DFT results

Nb3VAu3 in P-6m2
functional: DFT (LDA)
remark: not the ground state; doubtful: it includes the strain energy of another functional's geometry
ΔE_mix vs. P6/mmm Nb4Au3 and P6/mmm V4Au3: 60.99 meV/atom

NbV3Au3 in P6mm
functional: DFT (LDA)
remark: not the ground state; doubtful: it includes the strain energy of another functional's geometry
ΔE_mix vs. P6/mmm Nb4Au3 and P6/mmm V4Au3: 48.67 meV/atom